DFT results

Task: estimate the PET-OMAD-S (machine-learned potential) result for NaPt3Al (P6/mmm) (+2% uniaxial strain along [0001]).
Answer: cell volume per atom 17.0 Å³ per atom